First-principles data

anatase (titanium dioxide) (started as anatase) was studied in r2SCAN, where its energy of formation equals -3.37 eV/atom. Measurements on it find a formation enthalpy of -939.7 kJ/mol, or -3.246 eV/atom (anatase, 298 K). CsTiSSe (Pmm2) was studied in r2SCAN, where its density of states within about 0.2 eV of the Fermi level equals 0.282 states/eV per atom, its mean Fermi velocity equals 1.161 10⁵ m/s, its spin polarisation near the Fermi level equals 98.86 % and its largest spin moment on one atom equals 0.782 μB.